Calculated properties

Within DD-PBE0 on HSE06 geometries, a substitutional sulfur impurity at the nitrogen site in wurtzite aluminum nitride (P6$_3$mc, #186) (charge 0, spin 1/2, about Cs symmetry, nucleus: Al with 3 N at 1.88 to 1.89 Å and 1 S at 2.31 Å, with the most spin) is found to have an e²qQ/h of ²⁷Al of 5.39 MHz and a N↑ − N↓ in the atom's Voronoi cell of 0.278 electrons.

Within PBEsol on HSE06 geometries, N on O's site next to Y on Al's site in α-Al2O3 (R-3c) (charge 0, spin 1/2, about C1 symmetry, nucleus: Al with 5 O at 1.83 to 1.99 Å and 1 N at 1.92 Å, 1.92 Å from the atom with the most spin) (remark: the sign means little, as η is near 1) is found to have an e²qQ/h of ²⁷Al of 4.24 MHz.